trigonal NaGaP$_2$S$_6$ (P312, No. 149); optB86b-vdW; ΔE$_f$ -0.53 eV atom⁻¹
Zn-ZIF with F at the 2-, 4- and 5-positions of the linker; PBE-D4; refractive index (RI) 1.296; static dielectric constant ε$_s$ 1.97; density 1.27 g/cm^3
monoclinic Y$_2$Ir$_2$Al (C2/c, No. 15); r2SCAN; volume per atom 20.4 Å³/atom
Si: silicon with 1 C, 2 N and 1 H added, and 1 Si removed, in charge state +1, structure bdf664; PBEsol; energy change from the start -1.57 eV
trigonal TbGaI (P$\bar{3}$m1, No. 164); vdW-DF3-opt2; volume per atom 28.4 Å³/atom
cubic LiAc$_2$Ru (Fm$\bar{3}$m, No. 225); r2SCAN; volume per atom 27.1 Å³/atom
orthorhombic La$_2$RhPd (Amm2, No. 38); r2SCAN; ΔE$_f$ -0.82 eV atom⁻¹
SrLa2Ir3Sn3 (Amm2); PBE; density 10.18 g/cm^3; decomposition energy ΔE$_d$ (compound minus competing phases) 26 meV/atom; cohesive energy (E$_{coh}$) 5.31 eV atom⁻¹; DOS at the Fermi level 0.44 per eV per atom
PdHg2 (P4/mmm); r2SCAN; volume per atom 22.3 Å³/atom
C: diamond with 1 B and 1 S added, and 4 C removed, structure 6ceaf6; r2SCAN; energy change from the start -0.67 eV
Be ZIF with Cl at position 2 and H at 4 and 5; PBE perturbation theory; refractive index (RI) 1.423
triclinic Ni$_3$Ag$_2$Ge (P$\bar{1}$, No. 2); r2SCAN; ΔE$_f$ -0.05 eV atom⁻¹
tetragonal YScO$_2$Te (I4mm, No. 107); HSE06; ΔE$_f$ -3.02 eV atom⁻¹
hexagonal PrNiP (P6$_3$/mmc, No. 194); r2SCAN; ΔE$_f$ -1.25 eV atom⁻¹
rhombohedral CdSn$_2$Cl$_6$ (0001) (R$\bar{3}$m, No. 166); r2SCAN+rVV10; surface energy γ 0.09 J m⁻²
orthorhombic Sr$_2$Pd$_2$Cd (Immm, No. 71); r2SCAN; volume per atom 25.4 Å³/atom